Computed values

1. MgZr3Pt2PdAl2 [Cm], neutral Al-on-Pt antisite defect (Al_{Pt}), 27-atom supercell, referenced to the pure elements: PET-MAD-S 1.6 (machine-learned potential) formation energy 2.0 eV
2. InGa6Sb7 [P1], neutral Sb vacancy (site 4 of 4), 28-atom cell, from the pure elements: hybrid DFT (HSE06) (remark: doubtful: it includes the strain energy of another functional's geometry) formation energy 3.0 eV
3. Rb3NbSe3Te [R3m], neutral vacancy on the Nb sublattice (V_{Nb}), 32-atom supercell, referenced to the pure elements: SevenNet-l3i5 (machine-learned potential) formation energy 3.1 eV
4. Mg-Cu-In compound MgCu8In3 [P3m1], neutral vacancy on the In sublattice (V_{In}) (next to 12 Cu, 3 In and 1 Mg), 36-atom supercell, referenced to the pure elements: N12 (remark: doubtful: it includes the strain energy of another functional's geometry) formation energy 1.5 eV